| formula | symmetry | theory | shear modulus [GPa] | Young's modulus [GPa] |
|---|---|---|---|---|
| Sr4NdMn5O15 | C2/m | DFT (r2SCAN) | 123 | 304 |
| Ti3SiC | Cmcm | DFT (r2SCAN) | 114 | 281 |